Computed values

[SCAN] ScSbO4 [Cmmm]: computed band-gap energy = 2.32 eV
[BEEF-vdW] CsSrAs (cesium strontium arsenide) [P4/nmm]: θD^el = 134.3 K
[DFT (PBEsol)] Al3SbAs2 [I-4m2]: volume per atom = 24.8 Å^3/atom
[PET-OMAD-S+D3(BJ) (machine-learned potential)] InGeTe3 [R-3]: incompressibility = 39 GPa
[DFT (PBEsol)] Sc2BAlN4 [P3m1] (remark: without LO-TO splitting): ω_max(Γ) = 1102 1/cm
[hybrid DFT (HSE06)] VO2F [Imma]: computed minimum direct band gap = 1.418 eV
[hybrid DFT (HSE06)] MgCdZn2S4 (magnesium cadmium zinc sulfide) [Cm]: volume per atom = 21.9 Å^3/atom
[DFT (r2SCAN)] TaNbCo4Al6 intermetallic [I4/mmm], +1% isotropic strain within the (100) plane: average DOS within approximately ±0.4 eV of the Fermi level = 0.491 states/eV per atom, strain energy = 2.541 meV per atom, average in-plane stress (tensile positive) = 3.102 GPa